Task: estimate the DFT (LDA) result for W2VMoS2Te5Se (P1) (remark: doubtful: it includes the strain energy of another functional's geometry).
Answer: ΔE_mix vs. Cm W2Mo2S2Te5Se and Cm W2V2S2Te5Se 2.699 meV atom⁻¹